1. Rb2HgO2 (I4/mmm), hole carriers: HSE06 with spin–orbit coupling Seebeck coefficient at 300 K (doping 1e+18 per cm³) 679 μV/K, Seebeck coefficient at 300 K (doping 1e+19 per cm³) 482 μV/K, Seebeck coefficient at 300 K (doping 1e+20 per cm³) 294 μV/K, Seebeck coefficient at 300 K (doping 1e+21 per cm³) 159 μV/K
2. Zr2FePdSb2 (I-42d), T = 300 K: DFT-r2SCAN frequency below which heat is carried (50%) 67 cm-1, frequency below which heat is carried (90%) 144 cm-1